DFT results

* Cu<sub>6</sub>Zn<sub>6</sub>In (C2/m), neutral Cu-on-Zn antisite defect (site 3 of 3), 26-atom cell: r2SCAN meta-GGA density of states within about 0.4 eV of the Fermi level 0.235 states/eV per atom